DFT results

t-HfO₂ (110) slab in vacuum (P42/nmc, 7 cation layers), Miller indices referred to a 3.6 × 3.6 × 5.2 Å cell, clean surface, symmetry-constrained | one-shot HSE06 on r2SCAN+rVV10 orbitals and geometries (remark: this method missed its lab check; keeps its phase only while its symmetry is held; the k-mesh can miss a band edge) | ionisation energy (from the bulk band edge, mean of both faces): 9.04 eV